Simulation summary

[RPBE] regular Si-O bonding site near the all-amorphous interface of Al2O3 on SiO2, 0.4 Å into the amorphous Al2O3 from interface 1, total charge 0, reaction: Si-O + H2O → Si-OH + H-O (remark: one path at one site in one model; not checked against measurements): energy of the reaction-path starting point relative to the neutral site and H2O at infinite separation = -0.04 eV, ΔETS vs. neutral site + H2O(g) = 2.51 eV, EFS − E(site⁰) − E(H2O, gas) = 0.41 eV
[HISS] oxygen vacancy near the GeO2/Ge(001) interface, 5.1 Å into the amorphous GeO2 from interface 2, total charge 0, reaction: Ge-Ge + H2O → Ge-OH + H-Ge (remark: one path at one site in one model; may include a change elsewhere in the stack; not checked against measurements): energy of the reaction-path starting point relative to the neutral site and H2O at infinite separation = -0.37 eV, ΔETS vs. neutral site + H2O(g) = 0.35 eV, EFS − E(site⁰) − E(H2O, gas) = -1.34 eV
[r²SCAN+rVV10] O vacancy close to the SiO2/GaN interface for the two polar orientations of GaN, 1.1 Å into the amorphous SiO2 from interface 2, the N face, (000-1), of GaN against SiO2, total charge 0, reaction: Si-Si + H2O → Si-OH + H-Si (remark: one path at one site in one model; an end point may not be fully relaxed; not checked against measurements): energy of the reaction-path starting point relative to the neutral site and H2O at infinite separation = -0.57 eV, ΔETS vs. neutral site + H2O(g) = 1.42 eV
[HISS] vacant O site near the amorphous SiO2/monolayer MoS2 interface, 4.5 Å into the amorphous SiO2 from interface 1, total charge 0, reaction: Si-Si + H2O → Si-OH + H-Si (remark: one path at one site in one model; may include a change elsewhere in the stack; the reactants have a lower arrangement; not checked against measurements): energy of the reaction-path starting point relative to the neutral site and H2O at infinite separation = -0.33 eV
[RPBE] intact Al–O bond close to the Al2O3/Ge(001) interface, 0.9 Å into the amorphous Al2O3 from interface 1, the upper (001) face of Ge against Al2O3, total charge 0, reaction: Al-O + H2O → Al-OH + H-O (remark: one path at one site in one model; an end point may not be fully relaxed; the path dips below its start; not checked against measurements): energy of the reaction-path starting point relative to the neutral site and H2O at infinite separation = 0.34 eV